* amorphous InGaZnO4 (cooled at 270 K/ps), O atom (bonded to 3 In and 1 Zn; 3.78 Å from the defect) at interstitial H (charge +1; as a hydroxyl; nearest metals Zn at 2.6 Å, Zn at 2.6 Å, Zn at 2.7 Å, In at 2.9 Å and Ga at 3.1 Å): DFT (r2SCAN) (remark: such values missed their lab check; a learned potential made the glass) ¹⁷O quadrupole coupling constant (C_Q) -1.81 MHz, η (EFG) 0.82